Computed values

We ran harmonic transition-state theory on optB88-vdW//rev-vdW-DF2 on Al(CH3CH(CH2)CH3)2I* → Al(CH3CH(CH2)CH3)I* + CH3CH(CH2)CH3* on the Al-terminated γ-TiAl(110) surface (remark: the same calculation in rev-vdW-DF2 missed its lab check on barriers) and found that its log10 k_fwd (s⁻¹) at 200 °C is 12.4, its log10 k_fwd (s⁻¹) at 300 °C is 12.4, its log10 k_fwd (s⁻¹) at 400 °C is 12.4, its log10 of the backward rate constant in site⁻¹ s⁻¹ at 300 °C and unit coverages is 9.7 and its log10 of the probability of reaction per surface impingement from the gas at 300 °C is 0.0.